An O atom (bonded to 1 In, 1 Ga and 2 Zn; 3.17 Å from the defect) at interstitial H (charge -1; as H on metal; nearest metals Zn at 1.8 Å, In at 1.8 Å, Ga at 2.6 Å, Zn at 2.9 Å and Zn at 3.0 Å) in a-In–Ga–Zn–O with cation ratio In:Ga:Zn = 1:3:2 was studied in HSE06 on r²SCAN geometries (remark: such values missed their lab check; a learned potential made the glass; usually not the lowest form at this charge), where its ¹⁷O quadrupolar coupling constant C_Q equals -4.52 MHz.

Within HSE06 on r²SCAN geometries, an O atom (bonded to 1 In, 1 Ga and 1 Zn; 2.74 Å from the defect) at an O vacancy holding one H (charge -1; as H on metal; the missing O was bonded to 1 In, 1 Ga and 1 Zn; nearest metals In at 1.9 Å, Ga at 2.1 Å, Zn at 2.1 Å, Ga at 2.8 Å and Ga at 3.2 Å) in amorphous InGaZnO4 (remark: such values missed their lab check; a learned potential made the glass; it may ionize in a larger cell; metals trap two of the electrons, and in HSE06 such forms are almost never as stable as charge +1) is found to have a ¹⁷O quadrupolar coupling constant C_Q of 4.59 MHz.

An O atom (bonded to 1 In, 1 Ga and 1 Zn; 3.23 Å from the defect) at an O vacancy (charge 0; the missing O was bonded to 1 In, 1 Ga and 1 Zn; nearest metals Ga at 1.4 Å, In at 1.8 Å, Zn at 2.4 Å, Zn at 3.2 Å and Zn at 3.3 Å) in a-In–Ga–Zn–O with cation ratio In:Ga:Zn = 1:1:2 was studied in HSE06 on r²SCAN geometries (remark: such values missed their lab check; a learned potential made the glass), where its ¹⁷O quadrupolar coupling constant C_Q equals 5.70 MHz.

An O atom (of a hydroxyl; neighbours Zn at 2.01 Å (which has 4 O), Zn at 2.12 Å (4 O), In at 2.14 Å (5 O); H at 1.011 Å; 1.01 Å from the defect) at interstitial H (charge +1; as a hydroxyl; nearest metals Zn at 2.3 Å, Zn at 2.4 Å, Zn at 2.4 Å, In at 2.5 Å and Zn at 2.6 Å) in a-In–Ga–Zn–O with cation ratio In:Ga:Zn = 1:1:4 was studied in HSE06 on r²SCAN geometries (remark: such values missed their lab check; a learned potential made the glass; includes a lasting rearrangement of the glass), where its ¹⁷O quadrupolar coupling constant C_Q equals 4.06 MHz and its EFG asymmetry parameter η equals 0.56.

Within LAK on r²SCAN geometries, an O atom (bonded to 2 In and 1 Ga at 1.90 to 2.11 Å) in a-In–Ga–Zn–O with cation ratio In:Ga:Zn = 2:1:1 (pristine structure from quench run 5) (remark: such values missed their lab check; a learned potential made the glass) is found to have a ¹⁷O quadrupolar coupling constant C_Q of 4.45 MHz.

An O atom (bonded to 1 In and 2 Zn; 3.63 Å from the defect) at an O vacancy (charge +2; the missing O was bonded to 2 In, 1 Ga and 1 Zn; nearest metals Ga at 2.1 Å, In at 2.4 Å, In at 2.5 Å, Zn at 2.7 Å and In at 3.0 Å) in amorphous In-Ga-Zn oxide (In:Ga:Zn = 4:2:3) was studied in r2SCAN (remark: such values missed their lab check; a learned potential made the glass), where its ¹⁷O quadrupolar coupling constant C_Q equals 5.53 MHz and its EFG asymmetry parameter η equals 0.17.

Within r2SCAN, an O atom (bonded to 3 In; 3.78 Å from the defect) at an O vacancy (charge +2; the missing O was bonded to 3 In; nearest metals In at 2.4 Å, In at 2.6 Å, In at 2.9 Å, In at 2.9 Å and Zn at 3.2 Å) in a-In–Ga–Zn–O with cation ratio In:Ga:Zn = 10:1:1 (remark: such values missed their lab check; a learned potential made the glass) is found to have a ¹⁷O quadrupolar coupling constant C_Q of 5.19 MHz and an EFG asymmetry parameter η of 0.08.

An O atom (bonded to 2 In and 1 Ga at 1.81 to 2.24 Å) in amorphous In-Ga oxide (In:Ga = 3:1) (defect-free, quenched sample 2) was studied in HSE06 on r²SCAN geometries (remark: such values missed their lab check; a learned potential made the glass), where its ¹⁷O quadrupolar coupling constant C_Q equals 4.20 MHz.